Mo(110) surface covered by half a monolayer of oxygen on triply coordinated sites in a (2×1) pattern, reaction Ru(EtCp)2 → C14H17Ru* + H* (by C-H scission, on the surface's metal atoms; Ru(EtCp)2 = bis(ethylcyclopentadienyl)ruthenium) at a full inhibitor layer of aniline (bound by aniline → C6H6N* + ½ H2; 3.9 per nm²), 1.82 nm² cell, gas at 10 Pa | transition-state theory on rev-vdW-DF2//r²SCAN+rVV10 (remark: not checked against measurements; with estimated vibrations) | Arrhenius activation energy of the reaction from the adsorbed state at 250 °C 3.12 eV | base-10 logarithm of the unimolecular rate constant from the adsorbed state in s⁻¹ at 250 °C -16.5 | decadic logarithm of the reverse reaction rate constant, k in s⁻¹, at 250 °C 9.1 | log10 of the reactive sticking probability at 250 °C -30.0
amorphous HfO2 bearing 6.7 fluorine atoms per square nanometer, reaction MoO2Cl2 → MoO2Cl* + Cl* at a full inhibitor layer of (dimethylamino)trimethylsilane (bound by SiMe3(NMe2) + F* → C2H6N* + SiC3H9F; 2.5 per nm²), 1.19 nm² cell, gas at 10 Pa | transition-state theory on r²SCAN+rVV10 (remark: not checked against measurements; from a constrained structure, not a true saddle; one patch of a glass that a learned potential made; the slab has a lower form; with estimated vibrations) | log10 of the attempt frequency for reaction from the adsorbed state in s⁻¹ at 400 °C 13.2 | base-10 logarithm of the unimolecular rate constant from the adsorbed state in s⁻¹ at 400 °C 9.3
pristine cubic TaN(100), distorted, bis(dimethylamino)dimethylsilane adsorbed, 1.54 nm² cell | r²SCAN+rVV10 (remark: a structure isn't fully relaxed; the ideal slab's distortion is peculiar to this cell) | nearest-neighbour distance from the molecule's Si to surface N 1.78 Å | nearest-neighbour distance from the molecule's N to surface Ta 2.29 Å | maximum relative elongation of the molecule's Si–N bonds on adsorption 20 % | net Bader charge on the adsorbed molecule 0.08 e
TiN (100), bare, reaction Ru(cymene)(chd) → Ru(chd)* + cymene* (Ru(cymene)(chd) = (1,3-cyclohexadiene)(p-cymene)ruthenium) at a full inhibitor layer of acetic acid (bound by AcOH → C2H3O2* + ½ H2; 5.6 per nm²), 1.78 nm² cell, gas at 10 Pa | transition-state theory on rev-vdW-DF2//r²SCAN+rVV10 (remark: not checked against measurements; a surface atom is drawn up, over an unknown barrier; from a constrained structure, not a true saddle; its electronic state is in doubt; the final products' energy is unknown; the inhibitors move aside, over an unknown barrier; with estimated vibrations) | log10(net TOF / s⁻¹) at 150 °C, without competing reactions -73.3 | log10(net TOF / s⁻¹) at 250 °C, without competing reactions -59.8 | log10(net TOF / s⁻¹) at 350 °C, without competing reactions -50.6
clean (110) surface of tungsten, reaction Hf(NEtMe)4 → C12H31HfN4* + H* (by C-H scission; Hf(NEtMe)4 = tetrakis(ethylmethylamido)hafnium) at a full inhibitor layer of aniline (bound by aniline → C6H6N* + ½ H2; 2.7 per nm²), less one molecule per cell,, 1.48 nm² cell | optB88-vdW//r²SCAN+rVV10 (remark: not checked against measurements) | reaction energy from the separated reactants to the adsorbed products -1.58 eV
amorphous SiO2 with 4.1 OH per nm², dicarbonyl(methylcyclopentadienyl)(nitrosyl)molybdenum adsorbed on a full inhibitor layer of acetic acid (bound by AcOH + OH* → C2H3O2* + H2O; 3.4 per nm²), 1.45 nm² cell, gas at 10 Pa | transition-state theory on ωB97M-V//r²SCAN+rVV10 (remark: not checked against measurements; one patch of a glass that a learned potential made; the slab has a lower form; with estimated vibrations) | log10 of the equilibrium fractional coverage by the intact molecule at 250 °C, ignoring reactions -7.1
amorphous Al2O3 with 7.2 OH/nm², reaction O-H* + MoO2Cl2 → O-MoO2Cl* + HCl at a full inhibitor layer of (dimethylamino)dimethyl(3,3,3-trifluoropropyl)silane (bound by SiMe2(C2H4CF3)(NMe2) + H* → SiC5H10F3* + C2H7N; 1.8 per nm²), less one molecule per cell,, 1.11 nm² cell | ωB97M-V//r²SCAN+rVV10 (remark: not checked against measurements; one patch of a glass that a learned potential made; the slab has a lower form) | TS energy relative to separated reactants -0.48 eV | barrier height measured from the adsorbed state 0.97 eV | reaction energy from the separated reactants to the adsorbed products -0.86 eV | reaction energy from the separated reactants to the separated products -0.70 eV
clean (0001) surface of ruthenium, reaction CH3S* + H2O → MeSH + OH* at a full inhibitor layer of methanethiol (bound by MeSH → CH3S* + ½ H2; 6.3 per nm²), 1.57 nm² cell | r²SCAN+rVV10 | Bader net atomic charge of the reacting S at the saddle point -0.05 e | Bader net atomic charge of the reacting O at the saddle point -1.12 e | Bader net atomic charge of the reacting H at the saddle point 0.11 e
clean (0001) surface of cobalt, reaction [C3H9O3Si]* + HfCl4 → Cl* + [C3H9O3Si]HfCl3* at a full inhibitor layer of trimethoxy(propyl)silane (bound by Si(nPr)(OMe)3 → SiC6H15O3* + ½ H2; 1.4 per nm²), less one molecule per cell,, 1.47 nm² cell, gas at 10 Pa | transition-state theory on optB88-vdW//r²SCAN+rVV10 (remark: not checked against measurements; a higher saddle may lie on the way; from a constrained structure, not a true saddle; with estimated vibrations) | log10(net TOF / s⁻¹) at 150 °C, without competing reactions 4.1 | log10(net TOF / s⁻¹) at 250 °C, without competing reactions 3.9 | log10(net TOF / s⁻¹) at 350 °C, without competing reactions 3.7
W native oxide, modeled as a-WO3 with 4.1 OH/nm², HfCl4 adsorbed on a full inhibitor layer of 3-hexyne (bound by hexyne + H* → C6H11*; 2.7 per nm²), less one molecule per cell,, 1.46 nm² cell, gas at 10 Pa | transition-state theory on rev-vdW-DF2//r²SCAN+rVV10 (remark: not checked against measurements; one patch of a glass that a learned potential made; the adsorbed precursor has a lower state, perhaps behind a barrier; with estimated vibrations) | log10 of the equilibrium fractional coverage by the intact molecule at 250 °C, ignoring reactions -6.2
amorphous TiO2 with 4.1 OH per nm², carrying the product of O-H* + MoCp2H2 → O-MoH(C5H5)2* + H2, reaction MoH(C5H5)2* + H2 → MoH2(C5H5)* + CpH, 1.46 nm² cell, gas at 10 Pa | transition-state theory on r²SCAN+rVV10 (remark: not checked against measurements; a lower path may exist; one patch of a glass that a learned potential made; the adsorbed and transition states count from slightly different forms of the surface; the reference surface relaxed to a lower form; the surface rearranged as it relaxed; with estimated vibrations) | log10(net TOF / s⁻¹) at 150 °C, without competing reactions -16.4 | log10(net TOF / s⁻¹) at 250 °C, without competing reactions -12.8 | log10(net TOF / s⁻¹) at 350 °C, without competing reactions -10.4 | log10(net TOF / s⁻¹) at 450 °C, without competing reactions -8.6
clean (110) surface of tantalum, reaction Ru(tmm)(CO)3 → C7H5O3Ru* + H* (by C-H scission; Ru(tmm)(CO)3 = tricarbonyl(trimethylenemethane)ruthenium), 1.23 nm² cell | optB88-vdW//r²SCAN+rVV10 (remark: r2SCAN+rVV10 missed its lab check on barriers; the adsorbed molecule has a nearly broken bond) | barrier height measured from the adsorbed state 0.64 eV
clean (111) surface of platinum, reaction Ru(acac)2(CO)2 → Ru(acac)(CO)2* + acac* (Ru(acac)2(CO)2 = bis(acetylacetonato)dicarbonylruthenium), 1.67 nm² cell | optB88-vdW//r²SCAN+rVV10 (remark: not checked against measurements; its electronic state is in doubt) | reaction energy from the separated reactants to the adsorbed products -2.31 eV
bare RuO2(110), tetrakis(dimethylamido)hafnium adsorbed, 1.18 nm² cell | optB88-vdW//r²SCAN+rVV10 (remark: not checked against measurements; its electronic state is in doubt; r2SCAN+rVV10's magnetism here may be an artefact) | molecular adsorption energy (negative if bound) -4.43 eV
a-Si3N4 surface bearing 4.3 NH2 groups and 4.3 NH groups per nm², bis(ethylcyclopentadienyl)ruthenium adsorbed on a full inhibitor layer of (3-aminopropyl)triethoxysilane (bound by APTES → SiC9H22NO3* + H*; 1.7 per nm²), 1.16 nm² cell | optB88-vdW//r²SCAN+rVV10 (remark: not checked against measurements; one patch of a glass that a learned potential made; the reference layer relaxed to a lower form; the slab has a lower form) | molecular adsorption energy (negative if bound) -1.18 eV
dimerized Ge(100)-(2×1) surface saturated with one H atom per dimer atom, Si2H6 adsorbed, 1.28 nm² cell, gas at 10 Pa | transition-state theory on optB88-vdW//r²SCAN+rVV10 (remark: not checked against measurements) | log10 of the equilibrium fractional coverage by the intact molecule at 250 °C, ignoring reactions -7.7